crystal, case, method, lattice thermal conductivity along the c axis [W/m·K]
carbon nitride imide (C₂HN₃), at 600 K, r2SCAN meta-GGA, 61